GGA-PBEsol predicts that SrMg2V2O8 (space group R3m) has a mean electronic relative permittivity of 4.022, a long-wavelength refractive index (mean over directions) of 2.006 and a birefringence (extraordinary less ordinary index) of -0.009.
GGA-PBEsol gives Y4ScAlO9 (space group P2_1/c) a mean electronic relative permittivity of 3.950 and a long-wavelength refractive index (mean over directions) of 1.988.
GGA-PBEsol gives Mg2Hg2SeS3 (space group Pm) (remark: doubtful) a mean electronic relative permittivity of 6.888 and a long-wavelength refractive index (mean over directions) of 2.624.
GGA-PBEsol predicts that Rb2Li4Br5Cl (space group C2) has a mean electronic relative permittivity of 2.976 and a long-wavelength refractive index (mean over directions) of 1.725.
GGA-PBEsol predicts that SrMgO2 (space group P3_121) has a mean electronic relative permittivity of 3.409, a long-wavelength refractive index (mean over directions) of 1.846 and a birefringence (extraordinary less ordinary index) of 0.012.
GGA-PBEsol gives Mg2HgZnS4 (space group R3m) (remark: doubtful) a mean electronic relative permittivity of 5.761 and a long-wavelength refractive index (mean over directions) of 2.400.
GGA-PBEsol predicts that ZrSnGeSiO8 (space group Pm) has a mean electronic relative permittivity of 4.583 and a long-wavelength refractive index (mean over directions) of 2.141.
GGA-PBEsol predicts that BaSr3Sb2O (space group I4mm) (remark: doubtful: two programs disagree under PBEsol) has a mean electronic relative permittivity of 9.078 and a long-wavelength refractive index (mean over directions) of 3.013.
GGA-PBEsol gives CdSbO3 (space group R3) a mean electronic relative permittivity of 6.188 and a long-wavelength refractive index (mean over directions) of 2.487.
GGA-PBEsol predicts that Al5GaP5As (space group P1) has a mean electronic relative permittivity of 8.886 and a long-wavelength refractive index (mean over directions) of 2.981.
EV93 predicts that BeZn4S3Te2 (space group R3m) (remark: doubtful) has a mean electronic relative permittivity of 6.383 and a long-wavelength refractive index (mean over directions) of 2.526.
r2SCAN meta-GGA predicts that Li6P2Te7Se (space group Pm) (remark: doubtful) has a mean electronic relative permittivity of 5.921 and a long-wavelength refractive index (mean over directions) of 2.433.
r2SCAN meta-GGA gives SnGe2Si3N8 (space group Cc) a mean electronic relative permittivity of 4.513 and a long-wavelength refractive index (mean over directions) of 2.124.
HLE16 predicts that Ag2SiSe3 (space group Cmc2_1) has a mean electronic relative permittivity of 5.617 and a long-wavelength refractive index (mean over directions) of 2.370.
GGA-PBEsol gives CsRbAg6TeS3 (space group Cm) a mean electronic relative permittivity of 5.312 and a long-wavelength refractive index (mean over directions) of 2.305.
GGA-PBEsol gives SrSO2 (space group Aea2) a mean electronic relative permittivity of 4.069 and a long-wavelength refractive index (mean over directions) of 2.017.